Si2P4O3F2 (P21) was studied in HSE06, where its computed direct gap Eg^dir equals 1.24 eV. Rb3In8 (I4/mmm) was studied in r²SCAN+rVV10, where its computed band gap equals 0.00 eV. HfRe2O9 (P-4m2) was studied in r2SCAN, where its magnetic moment equals 0.00 μB per atom. BaPbBr3Cl (Pmc21) was studied in r2SCAN, where its computed band gap equals 3.46 eV. Within rev-vdW-DF2, ThCl2 (P-3m1) is found to have a magnetic moment of 0.00 μB per atom. CaAl2P2 (P63/mmc) was studied in HSE06, where its computed direct gap Eg^dir equals 2.46 eV. Within r2SCAN, Ca2BiVO6 (Cmc21) is found to have an E_hull (compound itself excluded from the hull) of -40 meV atom⁻¹. BaTa2S4 (P212121) was studied in r²SCAN+rVV10, where its average volume per atom equals 21.8 Å^3/atom. SnS2 (R-3m) was studied in r²SCAN+rVV10, where its average electron effective mass equals 0.54 m0. Within an optimally tuned hybrid (PBE-based, with a spin-orbit correction), rutile SnO2 (P42/mnm) is found to have a computed band gap indirectness (E_dir − Eg) from the optimally tuned hybrid of 0.00 eV. Ca2AsBr (R-3m) was studied in r2SCAN, where its computed Kane energy at the minimum direct band gap equals 1.68 eV and its computed absorption onset relative to the band gap equals 0.32 eV. Within r²SCAN+rVV10, NbPdSi (Pnma) is found to have a computed band gap of 0.00 eV. MgCu4P2 (P42/mnm) was studied in r2SCAN, where its magnetic moment equals 0.00 μB per atom. Within r2SCAN, Li2CrP2 (P63/mmc) is found to have an average volume per atom of 14.6 Å^3/atom. Within r²SCAN+rVV10, WReTe2 (P-4m2) (remark: the magnetic order is undecided) is found to have a magnetic moment of 0.10 μB per atom. Within r²SCAN, harmonic, Ba2PtIrN2 (P4/mmm) is found to have a lowest optical phonon frequency ω_opt(Γ) in r2SCAN (< 0 if imaginary) of 49 cm-1, a r2SCAN maximum zone-center phonon frequency without the nonanalytic correction of 889 cm-1, a minimum r2SCAN phonon frequency at cell-doubling zone-boundary points (negative if imaginary) of 36 cm-1, a max. imag. phonon freq. (r2SCAN, listed as negative, 0 if none) of 0 cm-1, a highest phonon frequency calculated with r2SCAN of 955 cm-1 and a mean phonon wavenumber at the r²SCAN level of 252 cm-1.